Computed values

the aqueous cleavage of the Si-Si bond of SiH(OSiH3)(SiH3)-SiH3 (a cluster model of silicon's native oxide) by NH2O⁻, 3 further explicit waters, etchant at 1 mol/L, associative path; ωB97M-V/SMD//B3LYP-D4 (remark: this method missed its lab check; the change with temperature is unreliable); activation free energy at 80 °C (largest rise from the reactants or any earlier minimum): 56.0 kJ/mol; log₁₀(k_TST/s⁻¹) per bond (80 °C, [etchant] = 1 M): 4.6
Si–H bond oxidation in SiH(OH)2-H by aqueous peracetic acid (PAA), reactants plus 3 explicit H2O, etchant conc. 1 M, multistep oxidative route; ωB97M-V/SMD//B3LYP-D4 (remark: this method missed its lab check; the change with temperature is unreliable); activation free energy at 80 °C (largest rise from the reactants or any earlier minimum): 110.3 kJ/mol; log₁₀(k_TST/s⁻¹) per bond (80 °C, [etchant] = 1 M): -3.5
the aqueous cleavage of the Si-O bond of Si(OH)F2-OH by H2F3⁻, 3 further explicit waters, etchant at 1 mol/L, associative path; ωB97M-V/SMD//B3LYP-D4 (remark: this method missed its lab check; the change with temperature is unreliable); activation free energy at 80 °C (largest rise from the reactants or any earlier minimum): 38.3 kJ/mol; log₁₀(k_TST/s⁻¹) per bond (80 °C, [etchant] = 1 M): 7.2
Ga–N bond cleavage in Ga(NH2)2(NH3)-NHGa(NH2)2(NH3) (a cluster model of GaN) by HF in aqueous solution, 3 additional explicit waters, etchant concentration 1 mol/L, via initial coordination of the entering group to the metal; ωB97M-V/SMD//B3LYP-D4 (remark: this method missed its lab check; the change with temperature is unreliable; the metal has fewer neighbors than in many solids, so may react far more easily than its film; the metal may hold too few waters; ωB97M-V's barriers on metals are below measured ones; forms with a further bridge, which can be much lower, were left out); activation free energy at 80 °C (largest rise from the reactants or any earlier minimum): 58.4 kJ/mol; log₁₀(k_TST/s⁻¹) per bond (80 °C, [etchant] = 1 M): 4.2
breaking of the Si–O bond (Si(OH)2-O in ring Si(OH)2O(SiH2O)3, cluster model of SiO2) by the H2F3⁻ anion in aqueous solution, 3 additional explicit water molecules, 1 M etchant, associative mechanism; ωB97M-V/SMD//B3LYP-D4 (remark: this method missed its lab check; the change with temperature is unreliable); activation free energy at 80 °C (largest rise from the reactants or any earlier minimum): 51.0 kJ/mol; log₁₀(k_TST/s⁻¹) per bond (80 °C, [etchant] = 1 M): 5.3
aqueous cleavage of the Si-N bond of Si(OSi(OH)3)(OH)2-NHSiH3 (a cluster model of nitride with silica on it) by OH⁻ with N(CH3)4⁺, microsolvated by 3 additional H2O, c(preassociated etchant) = 1 mol/L, associative path; ωB97M-V/SMD//B3LYP-D4 (remark: this method missed its lab check; the change with temperature is unreliable; ωB97M-V's Si-N barriers are far below those from measured etch rates); activation free energy at 80 °C (largest rise from the reactants or any earlier minimum): 54.6 kJ/mol; log₁₀(k_TST/s⁻¹) per bond (80 °C, [preassociated etchant] = 1 M): 4.8
aqueous Si-O scission with F⁻ as the etching species (Si(OH)3-OSi(OH)2F cluster for SiO2), 3 additional explicit water molecules, 1 M etchant, associative mechanism; ωB97M-V/SMD//B3LYP-D4 (remark: this method missed its lab check; the change with temperature is unreliable); activation free energy at 80 °C (largest rise from the reactants or any earlier minimum): 54.1 kJ/mol; log₁₀(k_TST/s⁻¹) per bond (80 °C, [etchant] = 1 M): 4.9
the aqueous cleavage of the Si-C bond of Si(OH)3-C6H5 (a cluster model of a low-k film, as made or after a plasma) by HF, 3 further explicit waters, etchant at 1 mol/L, direct path with no adduct; ωB97M-V/SMD//B3LYP-D4 (remark: this method missed its lab check; the change with temperature is unreliable); activation free energy at 80 °C (largest rise from the reactants or any earlier minimum): 136.2 kJ/mol; log₁₀(k_TST/s⁻¹) per bond (80 °C, [etchant] = 1 M): -7.3
Si-Si back-bond oxidation of edge Si(OH)F-Si on an H-saturated Si10 cluster mimicking a (100) silicon face, by H2O2 and HF in water, 1 mol dm⁻³ preassociated etchant, 3 further water molecules treated explicitly, oxidation in more than one elementary step; ωB97M-V/SMD//B3LYP-D4 (remark: this method missed its lab check; the change with temperature is unreliable); activation free energy at 80 °C (largest rise from the reactants or any earlier minimum): 74.7 kJ/mol; log₁₀(k_TST/s⁻¹) per bond (80 °C, [preassociated etchant] = 1 M): 1.8
F⁻ attack cleaving the Si-O bond of Si(C2H5)(CH3)2-OSiH3, a cluster model of a silylated oxide or low-k film, in water, 3 additional explicit water molecules, 1 M etchant, associative mechanism; ωB97M-V/SMD//B3LYP-D4 (remark: this method missed its lab check; the change with temperature is unreliable); activation free energy at 80 °C (largest rise from the reactants or any earlier minimum): 100.2 kJ/mol; log₁₀(k_TST/s⁻¹) per bond (80 °C, [etchant] = 1 M): -2.0
Ge–Ge bond scission by OH⁻ in water for the germanium model cluster GeH2(GeH3)–GeH3, no further explicit waters, etchant at 1 mol/L, associative path; ωB97M-V/SMD//B3LYP-D4 (remark: this method missed its lab check; the change with temperature is unreliable; with so few waters the barrier may be far off; ωB97M-V's barriers for Ge and SiGe are far above those from measured etch rates); activation free energy at 80 °C (largest rise from the reactants or any earlier minimum): 77.8 kJ/mol; log₁₀(k_TST/s⁻¹) per bond (80 °C, [etchant] = 1 M): 1.4
Sn–N bond cleavage in SnF3-NHSn(OH)3 (a cluster model of an oxidized tin nitride surface) by HCl in aqueous solution, 1 M pre-complexed etchant, +3 explicit H2O, new metal-ligand bond forms first; ωB97M-V/SMD//B3LYP-D4 (remark: this method missed its lab check; the change with temperature is unreliable; rough, as its top isn't a saddle; the metal has fewer neighbors than in many solids, so may react far more easily than its film; the metal may hold too few waters; ωB97M-V's barriers on metals are below measured ones; forms with a further bridge, which can be much lower, were left out); activation free energy at 80 °C (largest rise from the reactants or any earlier minimum): 96.9 kJ/mol; log₁₀(k_TST/s⁻¹) per bond (80 °C, [preassociated etchant] = 1 M): -1.5